{"formula": "4H-carborundum", "case": "zinc substituting for carbon, 4H phase, 1×10²⁰ cm⁻³ defects on C h sites, charge state -1, 1 unpaired spin each, without free-carrier scattering, orientationally averaged", "xc": "PBEsol (partly with r2SCAN force constants) + T-matrix and Boltzmann transport", "remark": "the same calculation in r2SCAN missed its lab check on dopants that give free carriers; the defect's scattering is probably a little low; leaves out scattering by the defect's spin or reorientation; rough, as its electronic state depends on the k-points; sensitive to a small gap between the defect's levels", "phonon thermal conductivity degradation (T = 300 K) [%]": 75, "increase in thermal resistivity at room temperature [m K/kW]": 6.9}
{"formula": "isolated neutral C–Ga atom pair", "case": "lowest-energy state found, with respect to the isolated atoms", "xc": "scalar-relativistic CCSD(T)", "remark": "not checked against measurements", "interatomic potential at 0.125 Å [eV]": 8949.7, "interatomic potential at 0.15 Å [eV]": 6460.9, "interatomic potential at 0.2 Å [eV]": 3659.9, "interatomic potential at 0.25 Å [eV]": 2269.8, "interatomic potential at 0.3 Å [eV]": 1517.2, "interatomic potential at 0.35 Å [eV]": 1068.5}
{"formula": "F occupying the oxygen site in amorphous 2:1:2 In-Ga-Zn oxide", "case": "O site with d(O–Zn) = 1.98 Å and d(O–In) = 2.08, 2.09 Å in the defect-free cell, εF at CBM, μ = ½E(F2) and ½E(O2)", "xc": "r²SCAN", "remark": "a learned potential made the glass; not checked against measurements; one site in one model", "defect formation energy E^f[X^q] for q = +1 [eV]": -1.51}
{"formula": "silanol-terminated SiO2 (α-cristobalite, (101) face) with 4.9 single ≡Si–OH sites per nm²", "case": "O atom (in CF2O; bonded to C, and to Si of the surface) of reacted COF2 (turned into CHF2O2 (with OH from the slab, on Si)), surface coverage 0.61 nm⁻²", "xc": "r2SCAN+rVV10", "remark": "other products may be lower", "interatomic distance between bonded O and C atoms [angstrom]": 1.36, "adsorbate–surface O–Si bond length [angstrom]": 1.63, "perpendicular height above the outermost heavy atom of the adsorbate-free substrate [angstrom]": -0.5}
{"formula": "α-AlF3(11-20) slab", "case": "reaction Al(Me2amd)* + 2 F* → Al vacancy + AlF2(Me2amd)(g) (Me2amd = N,N'-dimethylacetamidinate) at a top Al atom (originally bonded to 5 F), 1.39 nm² slab cell", "xc": "RPBE//r2SCAN+rVV10", "remark": "not checked against measurements", "etch product desorption energy [eV]": 1.89}
{"formula": "gaseous RhS⁺", "case": "quintet, cation of: rhodium monosulfide", "xc": "B2GP-PLYP-D3(BJ)//ωB97X-D3(BJ)", "remark": "the triplet is spin-contaminated, so the true gap may differ much", "E(triplet) − E(quintet) [eV]": 0.33}
{"formula": "adsorbed SiH3N(CH3)2 on Mo(321)", "xc": "rev-vdW-DF2", "remark": "this method missed its lab check; some starts fell apart, so it may be short-lived", "surface binding energy of the adsorbate, Eb (negative if bound) [eV]": -2.99, "formation energy referenced to gas-phase CH4, NH3, SiH4 and H2 [eV]": -1.36}
{"formula": "wurtzite Al0.83Sc0.17N alloyed with In at 16.7% of the cation sites", "case": "unstressed, one Al32Sc8In8N48 SQS, uniform polarity inversion across the flat-layer hexagonal state", "xc": "r2SCAN+rVV10", "mean anion displacement relative to the cations [angstrom]": 1.188, "anion effective charge Z_eff averaged over its displacement [e]": -2.97}
{"formula": "hafnium(III) nitride", "sg": "Fm-3m, No. 225", "measured": "a = 4.51 Å (NaCl type, powder, 302 K, X-ray diffraction)", "xc": "PBEsol", "length of lattice vector a [angstrom]": 4.504}
{"formula": "tBuNH2 adsorbed on hydroxylated anatase TiO2(001), with 4.7 terminal OH per nm²", "case": "molecular adsorbate, areal density 0.78 nm⁻²", "xc": "ωB97M-V//r2SCAN+rVV10", "remark": "not checked against measurements; the real surface's reconstruction is left out; at best metastable, as a reacted form is lower in r2SCAN+rVV10", "adsorption energy, negative when adsorption is favourable [eV]": -1.21}
{"formula": "antiperovskite AlLa3C", "case": "cell and coordinates from the r²SCAN meta-GGA", "xc": "r2SCAN + Boltzmann transport with a constant mean free path", "remark": "not checked against measurements", "transverse orbital magnetoresistance Δρ/ρ at Bλ = 100 T nm (averaged over three axes) [%]": 4.9, "transverse orbital magnetoresistance Δρ/ρ at Bλ = 1000 T nm (averaged over three axes) [%]": 92, "longitudinal orbital magnetoresistance Δρ/ρ at Bℓ = 100 T nm, averaged over three axes [%]": 2.6, "longitudinal orbital magnetoresistance Δρ/ρ at Bℓ = 1000 T nm, averaged over three axes [%]": 22}
{"formula": "Nb3Si", "sg": "I-4, No. 82", "case": "cell and coordinates from the r²SCAN meta-GGA", "xc": "HSE06 + Boltzmann transport with a constant mean free path", "remark": "the same calculation in r2SCAN missed its lab check; a component's sign depends on the scattering that is assumed", "normal Hall coefficient at 295 K (low field along a, negative for n-type conduction) [×10⁻¹⁰ m³/C]": -5.17, "normal Hall coefficient at 295 K in a weak magnetic field parallel to c (negative for n-type conduction) [×10⁻¹⁰ m³/C]": 1.24, "ordinary Hall coefficient R0 in the weak-field limit at 295 K, averaged over directions (negative for electron-like carriers) [×10⁻¹⁰ m³/C]": -3.03}
{"formula": "amorphous InGaZnO4 of low density (4.75 g/cm³)", "case": "In atom (bonded to 5 O; 2.98 Å from the defect) at interstitial H (charge +1; as a hydroxyl; nearest metals Zn at 2.5 Å, In at 2.6 Å, Zn at 2.6 Å, In at 2.8 Å and In at 3.0 Å)", "xc": "LAK on r2SCAN geometries", "remark": "such values missed their lab check, which had only other elements; a learned potential made the glass", "C_Q(¹¹⁵In) [MHz]": -113}
{"formula": "Co at the (11-21)[1-100] symmetric tilt grain boundary in hcp Ru", "case": "substituting for Ru, 1.19 solute atoms per nm²", "xc": "PBEsol", "remark": "the functionals differ on the solute's moment", "cobalt solute magnetic moment [μ_B]": 0.64}
{"formula": "O in place of N at the 180° domain wall on (21-30) in wurtzite AlN", "case": "an IDB* with a kink every 2½ cells, whose step moves those kinks, charge +1, one defect per 82 Å² of wall", "xc": "r2SCAN+rVV10", "remark": "not checked against measurements; uncorrected for its images' field, which can attract the wall", "activation energy of the single wall step that crosses the defect, taken in the easier direction [eV]": 0.857, "energy barrier for the domain wall to step through the defect in the harder direction [eV]": 0.859, "overall energy barrier for the domain wall to pass the defect, easier direction [eV]": 1.166, "overall barrier to wall passage through the defect, higher-barrier direction [eV]": 1.234}
{"formula": "layered-hexagonal Al0.75Sc0.25N (constrained flat) with O at a 12.5% anion-site fraction and cation vacancies at a 4.17% cation-site fraction for charge balance", "case": "fully relaxed, single Al34Sc12N42O6 SQS", "xc": "HSE06 on r2SCAN+rVV10 geometries", "remark": "not checked against measurements", "relative energy (wurtzite phase = 0) [meV per formula unit]": 114.3}